Calculated properties

Task: estimate the DFT (r2SCAN) result for La2Ni4CuSn3 (P-4m2).
Answer: Im ε_inter at ħω = 3 eV 9.8 and Im ε_inter at ħω = 5 eV 8.2

Q: What does DFT (r2SCAN) give for Rh₃PdSn₂ (No. 26)?
A: The Im ε_inter at ħω = 0.5 eV is 75, the Im ε_inter at ħω = 0.75 eV is 52, the Im ε_inter at ħω = 1 eV is 44, the Im ε_inter at ħω = 1.25 eV is 39, the Im ε_inter at ħω = 1.5 eV is 31 and the Im ε_inter at ħω = 2 eV is 19.

Task: estimate the DFT (r2SCAN) result for Sr₂MgCu₄Ga₃ (No. 115).
Answer: Im ε_inter at ħω = 3 eV 5.9 and Im ε_inter at ħω = 5 eV 4.4

Task: estimate the DFT (r2SCAN) result for NbV₅Sb₂ (No. 115).
Answer: Im ε_inter at ħω = 3 eV 18 and Im ε_inter at ħω = 5 eV 8.0

Task: estimate the DFT (r2SCAN) result for CaAgAu2Al2 (P-3m1).
Answer: Im ε_inter at ħω = 3 eV 8.9 and Im ε_inter at ħω = 5 eV 4.7

Task: estimate the r2SCAN+rVV10 result for Ba₂Ni (No. 186).
Answer: Im ε_inter at ħω = 0.5 eV 36, Im ε_inter at ħω = 0.75 eV 26, Im ε_inter at ħω = 1 eV 28, Im ε_inter at ħω = 1.25 eV 16, Im ε_inter at ħω = 1.5 eV 13 and Im ε_inter at ħω = 2 eV 13

Q: What does DFT (r2SCAN) give for Ta₃Nb₄Ru (No. 123)?
A: The Im ε_inter at ħω = 0.5 eV is 101, the Im ε_inter at ħω = 0.75 eV is 48, the Im ε_inter at ħω = 1 eV is 35, the Im ε_inter at ħω = 1.25 eV is 36, the Im ε_inter at ħω = 1.5 eV is 33 and the Im ε_inter at ħω = 2 eV is 23.

Task: estimate the DFT (r2SCAN) result for Ta₄Ru₅Al (No. 123).
Answer: Im ε_inter at ħω = 0.5 eV 76, Im ε_inter at ħω = 0.75 eV 52, Im ε_inter at ħω = 1 eV 26, Im ε_inter at ħω = 1.25 eV 22, Im ε_inter at ħω = 1.5 eV 20 and Im ε_inter at ħω = 2 eV 21

Q: What does DFT (r2SCAN) give for Pd₈Cu₂Ga (No. 12)?
A: The Im ε_inter at ħω = 3 eV is 11 and the Im ε_inter at ħω = 5 eV is 5.6.

Task: estimate the DFT (r2SCAN) result for SrCa2Mg9 (R-3m).
Answer: Im ε_inter at ħω = 3 eV 4.5 and Im ε_inter at ħω = 5 eV 1.8

Q: What does DFT (r2SCAN) give for Ti₆TaMo₂ (No. 12)?
A: The Im ε_inter at ħω = 0.5 eV is 85, the Im ε_inter at ħω = 0.75 eV is 57, the Im ε_inter at ħω = 1 eV is 43, the Im ε_inter at ħω = 1.25 eV is 34, the Im ε_inter at ħω = 1.5 eV is 30 and the Im ε_inter at ħω = 2 eV is 22.

Q: What does DFT (r2SCAN) give for AcMg₂Pt (No. 63)?
A: The Im ε_inter at ħω = 3 eV is 9.2 and the Im ε_inter at ħω = 5 eV is 4.0.